carborundum (P6$_3$mc, No. 186), Si-site Nb impurity at the basal 90° Shockley partial dislocation with C core, 4H polytype, Burgers vector 1/3⟨1-100⟩, line along ⟨11-20⟩, glide plane (0001), core structure: glide set, with the double-period reconstruction, one defect per 12.3 Å of line by DFT-r2SCAN (remark: an electronic state is unsure) → d$_{NN}$(Nb) at the dislocation core, q = -1 1.87 Å, Löwdin charge on Nb at the dislocation core in charge state -1 1.09 e, lowest-energy site to core center distance (q = -1) 0.6 Å, excess Voronoi volume, in the undecorated dislocation core, of the lowest-energy site for defect charge -1 5.9 %